crystal, case, method, remark, "O 1s binding energy shift without final-state effects, relative to the O average in the defect-free film [eV]", initial-state O 1s core-level shift (CLS) from the same atom's binding energy in the pristine structure [eV]
amorphous InGaZnO4 of low density (5.24 g/cm³), "O atom (bonded to 3 In; 3.00 Å from the defect) at interstitial H (charge -1; as H on metal; nearest metals In at 1.8 Å, Zn at 2.7 Å, Zn at 2.7 Å, Ga at 2.9 Å and Ga at 3.3 Å)", DFT (r2SCAN), "not checked against measurements; a learned potential made the glass; usually not the lowest form at this charge; without the cell's charged background, about 0.2 eV higher per unit of positive charge; with the core hole its sign may differ", 0.13, -0.10